First-principles data

HSEsol gives ZnYSn2 [P4/mmm] (remark: doubtful: the k-mesh, or the interpolation on it, may be too coarse) an average DOS within approximately ±0.2 eV of the Fermi level of 0.481 states/eV per atom and a Fermi-surface average of vF of 6.229 10⁵ m/s. PET-OMat-S (machine-learned potential) predicts that Mg4IrPtAl2 [P-6m2] has a bulk elastic modulus of 91 GPa.